At the r²SCAN+rVV10 level, the reaction Ge-O-H* + Ti(OMe)4 → Ge-O-Ti(OMe)3* + MeOH (next cycle's ligand exchange; following O-H* + GeCl4 → O-GeCl3* + HCl and then O-GeCl3* + H2O → O-GeCl2(OH)* + HCl and then O-GeCl2(OH)* + H2O → O-GeCl(OH)2* + HCl and then O-GeCl(OH)2* + H2O → O-Ge(OH)3* + HCl; the grafted Ge is bonded to one O of the surface) on α-cristobalite SiO2(101) with 4.9 single silanols per nm² (1.63 nm² cell) (remark: charges from the smooth valence density) shows a Bader charge Q_B (reacting H, TS) of 0.64 e and a Bader charge Q_B (reacting Ti, TS) of 2.25 e.
According to r²SCAN+rVV10, the reaction O-H* + Hf(NMe2)4 → O-Hf(NMe2)3* + HNMe2 (first ligand exchange) on hydroxylated w-ZnO(10-10) (3.0 terminal OH, 3.0 bridging OH and 3.0 H2O per nm²) (1.34 nm² cell) has a QTAIM (Bader) charge of the reacting H atom at the transition state of 0.58 e, a QTAIM (Bader) charge of the reacting Hf atom at the transition state of 2.49 e and a QTAIM (Bader) charge of the reacting N atom at the transition state of -1.24 e.